First-principles data

crystal	symmetry	case	functional	remark	result	lab value
SnBeCu2S4	I-42m	-	phonons at Γ and the response to a field (r²SCAN)	-	low-frequency dielectric constant used as input to AMSET 11.4; effective polar-mode energy Epo 40 meV	-
OsTc3Y2	P63/mmc	-	r2SCAN	-	magnetic moment 0.00 Bohr magnetons per atom	-
Cu2BeGeS4	I-42m	-	r2SCAN	-	formation energy from the elements -0.59 eV atom⁻¹	-
ErFe4B	P6/mmm	-	r2SCAN	4f moments left out	magnetic moment 1.40 Bohr magnetons per atom	saturation moment per atom 0.347 μB (CeCo4B type, 4.2 K)
Au2CaO4	I41/a	-	r²SCAN+U	-	bulk modulus 114 GPa	-
CuYBaS3	Cmcm	-	Boltzmann equation in the hybrid HSE06	-	fractional contribution of the wave-like channel to κph at T = 300 K (BTE, HSE06 force constants) 5.80 %; highest-to-lowest directional ratio of lattice thermal conductivity κl at 300 K obtained by solving the BTE with HSE06 1.99; lattice thermal conductivity along the least conductive direction at 300 K (BTE, HSE06) 1.76 W/m-K; phonon ⟨Γ/ω⟩ at 300 K (HSE06, BTE) 2.41 %; average κL at 300 K (HSE06, BTE) 2.37 W/m-K; HSE06 mean lattice thermal conductivity κ_lat at 300 K including boundary scattering in 50 nm grains 1.6 W/m-K	-
IrP3O9	P-1	temperature: 300	Boltzmann equation in PET-MAD, on a structure that the potential relaxed and DFT didn't	-	coherence fraction κC/κL at 300 K (MLIP, BTE) 8.38 %; 4ph share of the total scattering rate of heat-carrying phonons at 300 K (phonon BTE with an ML potential) 22.5 %; mean free path above which phonons carry half of the heat at 300 K (Boltzmann transport, machine-learned potential) 22.5 nm; lattice contribution to the a-axis thermal conductivity at 300 K (MLFF + BTE) 3.97 W/m-K; lattice thermal conductivity κb at 300 K from BTE calculations with an ML potential 3.37 W/m-K; lattice thermal conductivity along the c axis at 300 K (BTE, MLIP) 4.17 W/m-K	-
nickel(II) selenate (NiSeO4)	Cmcm	-	Boltzmann equation in r²SCAN+U	-	relative contribution of phonon coherences to the lattice thermal conductivity at 300 K (BTE, r2SCAN+U) 2.00 %; r2SCAN+U BTE mode-averaged phonon linewidth normalized by frequency at 300 K 1.60 %	-